wolfram(100) (No. 229), unreconstructed by LDA on rescaled PBEsol geometries (remark: not checked against measurements) => vacuum work function 4.42 eV [experiment: work function 4.52 eV (bcc, single crystal, (100) face)]
indium gallium oxide (amorphous, 1 In per 1 Ga), Ga atom (bonded to 5 O; 3.17 Å from the defect) at an O vacancy (charge +2; the missing O was bonded to 1 In and 2 Ga; nearest metals Ga at 1.7 Å, Ga at 1.8 Å, In at 2.1 Å, Ga at 2.9 Å and Ga at 3.2 Å) by HSE06 on r²SCAN geometries (remark: such values missed their lab check; a learned potential made the glass; includes a lasting rearrangement of the glass; the sign means little, as η is near 1) => ⁷¹Ga C_Q -12.8 MHz
the reaction Ti(N(CH3)2)4* → Ti(CH3NCH2)(N(CH3)2)3* + H* on Si-terminated C54-TiSi2(111) precovered with 8.8 Cl per nm², 1.82 nm² cell by harmonic transition-state theory on RPBE//rev-vdW-DF2 (remark: the surface itself rearranges; an adsorbed state may be short-lived; only a state on top of the layer, and a chemisorbed one may have been missed; the layer has a lower arrangement that the search missed; the layer rearranges into a higher form than its reference, and a lower one may exist; may include a further rebuilding of the surface; may be too fast, as any rise to the separated fragments isn't counted; the reactant is unbound in this method, so this means little) => log₁₀ of the forward rate constant kf (s⁻¹) at 200 °C -25.2, log₁₀ of the forward rate constant kf (s⁻¹) at 300 °C -19.3, log₁₀ of the forward rate constant kf (s⁻¹) at 400 °C -15.1
indium gallium oxide (amorphous, 3 In per 1 Ga), hydroxyl's O at an O vacancy holding two H (charge +2) by LAK on r²SCAN geometries (remark: such values missed their lab check; a learned potential made the glass; some sites include a lasting rearrangement of the glass) => average magnitude of C_Q = e²qQ/h for ¹⁷O across 8 sites 5.29 MHz, smallest absolute ¹⁷O quadrupole coupling constant C_Q among 8 sites 3.66 MHz, maximum magnitude of the ¹⁷O quadrupolar coupling constant C_Q over 8 sites 6.61 MHz, SD (1σ) of abs(C_Q) for ¹⁷O over 8 sites 0.98 MHz, mean abs(C_Q) of ¹⁷O bonded to 2 In and 1 Ga (4 sites) 5.54 MHz, ⟨abs(C_Q)⟩ of ¹⁷O over 3 sites bonded to 3 In 5.01 MHz